DFT results

compound; symmetry; system; theory; remark; result
PbGeCTe; -; nanosheet, +2% biaxial strain in its plane; PBEsol; doubtful; E_strained − E_unstrained 13.54 meV atom⁻¹
rubidium copper titanium nitride RbCuTiN2; No. 115; +1.5% uniaxial strain along [100]; PET-MAD-S 1.6 (machine-learned potential); -; "E_strained − E_unstrained 1.091 meV atom⁻¹; longitudinal stress in uniaxial tension (+) or compression (−) 1.577 GPa"
Ag5HgSbO6; No. 163; -3.6% biaxial strain in the (11-20) plane, other dimensions held; PBE; -; "E_strained − E_unstrained 32.12 meV atom⁻¹; mean in-plane stress (negative in compression) -9.949 GPa"
TiMoS2Se2; No. 156; -1.5% uniaxial strain along [1-100]; GFN1-xTB (tight binding); doubtful: it relaxed to a cell whose proportions differ from the given one's by over 8%; "E_strained − E_unstrained 1.372 meV atom⁻¹; longitudinal stress in uniaxial tension (+) or compression (−) -1.652 GPa"
lead germanide PbGe7; No. 156; +2% uniaxial strain along [0001], other dimensions held; SevenNet-0 (machine-learned potential); -; "E_strained − E_unstrained 1.902 meV atom⁻¹; longitudinal stress in uniaxial tension (+) or compression (−) 1.127 GPa"
Co-Cu-Al compound CoCu3Al3; No. 160; +1.2% biaxial strain in the (0001) plane; MACE-MPA-0 (machine-learned potential); -; "E_strained − E_unstrained 2.325 meV atom⁻¹; mean in-plane stress (negative in compression) 2.325 GPa"
Cs2Sn2Br3I3; No. 65; -1% uniaxial strain along [100]; r2SCAN; -; "E_strained − E_unstrained 0.594 meV atom⁻¹; longitudinal stress in uniaxial tension (+) or compression (−) -0.441 GPa"
cubic SnP; -; -4.5% uniaxial strain along [001]; PBE+D3(BJ); doubtful; E_strained − E_unstrained 28.55 meV atom⁻¹
Ge3Si; P-4m2; +1.5% uniaxial strain along [100]; PBE; -; "E_strained − E_unstrained 2.020 meV atom⁻¹; longitudinal stress in uniaxial tension (+) or compression (−) 1.838 GPa"
barium zirconium lead oxide Ba2ZrPbO6; No. 123; +2.4% biaxial strain in the (001) plane; SevenNet-l3i5 (machine-learned potential); -; "E_strained − E_unstrained 14.36 meV atom⁻¹; mean in-plane stress (negative in compression) 5.742 GPa"
GeSi2; No. 8; -0.75% biaxial strain in the (001) plane; Tersoff (force field); -; "E_strained − E_unstrained 1.164 meV atom⁻¹; mean in-plane stress (negative in compression) -1.193 GPa"
La3Si2; P4/mbm; -0.5% biaxial strain in the (110) plane; SevenNet-0 (machine-learned potential); -; "E_strained − E_unstrained 0.274 meV atom⁻¹; mean in-plane stress (negative in compression) -0.318 GPa"